Computed values

At the r2SCAN with HSE06 band edges level, Na on InAs(001) (remark: this method failed a lab check: a barrier's change between two contacts on one III–V crystal; this method failed a lab check: a barrier's change between two nitrides or other such compounds on Si or Ge) shows an E_c − E_F at the interface of -0.882 eV and an E_F − E_v at the interface of 1.13 eV.

At the r2SCAN+rVV10 with HSE06 band edges level, Pm-3n V3Sn(110) on F-43m BeS(110) (remark: this method failed a lab check: a barrier's change between two metals on one substrate) shows an E_c − E_F at the interface of 1.13 eV and an E_F − E_v at the interface of 2.95 eV.

According to r2SCAN+rVV10, Im3̄m Mo(110) on top of I4/mmm TiGa₃(001) has an interface separation energy of 4.67 J/m2, a closest atomic contact across the interface of 2.59 Å and a junction contact potential of 0.382 eV.

According to r2SCAN+rVV10, Pnma TiSi(210) on top of Fm3̄m SrS(100) (remark: this method failed a lab check: work of separation) has an interface separation energy of 0.750 J/m2.